Simulation summary

1. AgMnNiO4 (Imma, no. 74): r2SCAN magnetic moment 0.6 Bohr magnetons per atom